First-principles data

With HSE06, we obtain for magnesium pyrovanadate (C2/m, no. 12) a calculated energy band gap of 3.99 eV.
With r2SCAN, we obtain for calcium sulphate (Pnma, no. 62) a calculated energy band gap of 6.37 eV.